Within RPBE + harmonic transition-state theory on rescaled rev-vdW-DF2 geometries and vibrations, inward diffusive transport of fluorine at the stepped (211)-oriented Rh surface (1.4 F atoms/nm², from its most stable site on the surface to that up to 2.15 Å deep) (remark: not checked against measurements; the saddle leads to a state with a displaced host atom) is found to have a log₁₀ k (T = 200 °C, k in s⁻¹) of -33.0, a log₁₀ k (T = 300 °C, k in s⁻¹) of -25.1 and a log₁₀ k (T = 400 °C, k in s⁻¹) of -19.5.
The reaction Zn-O + NH3 → Zn-NH2 + H-O of one molecule with one Zn-O bond in amorphous phase of ZnSnO₃ (at one 1.96 Å bond picked for a low product, with the attacked Zn bonded to 4 O, and the leaving O to 3 Zn and 1 Sn at angles of 98°, 109° and 148° to the bond) was studied in transition-state theory on r2SCAN+rVV10 (remark: not checked against measurements; a learned potential made the glass; other bonds change too; the search is unsure in glasses with a metal; includes the molecule's move from another atom, where it may react more easily; the attacked bond doesn't fully break; no tunnelling or back reaction), where its log₁₀ of the elementary-step rate constant in s⁻¹ once the molecule has reached the bond, at 400 °C equals 5.1 and its log₁₀ of the elementary-step rate constant in s⁻¹ once the molecule has reached the bond, at 900 °C equals 8.3.
inward diffusion of F at the Cu(100) surface (the most weakly bound atom of an adsorbed layer of 5.1 F atoms/nm² (3 per cell), with the others left on the surface, from its most stable site on the surface to that 2.15 to 4.3 Å deep) was studied in r2SCAN+rVV10 + harmonic transition-state theory on rescaled rev-vdW-DF2 geometries and vibrations (remark: not checked against measurements; a lower route may have been missed; the saddle leads to a state with another adatom moved), where its log₁₀ k (T = 200 °C, k in s⁻¹) equals -24.1, its log₁₀ k (T = 300 °C, k in s⁻¹) equals -17.8 and its log₁₀ k (T = 400 °C, k in s⁻¹) equals -13.3.
Within transition-state theory on r2SCAN+rVV10, the reaction Si-CH3 + H2S → Si-SH + CH4 of one molecule with one Si-CH3 bond in low-k organosilicate glass (SiCOH) with a 1:1 CH3:Si ratio (Si₂₂C₂₂O₃₃H₆₆ supercell) (at one 1.84 Å bond picked as typical, with the attacked Si bonded to O at 1.62, O at 1.63, O at 1.63 and C at 1.84 Å, and the leaving C to 3 H and 1 Si at angles of 111°, 111° and 111° to the bond) (remark: not checked against measurements; the glass is a bond-switching model; may be several orders of magnitude too high; no tunnelling or back reaction) is found to have a log₁₀ of the elementary-step rate constant in s⁻¹ once the molecule has reached the bond, at 25 °C of -30.7 and a log10 of the reaction rate per bond in s⁻¹ at 25 °C, in equilibrium with the gas at 1 bar of -34.5.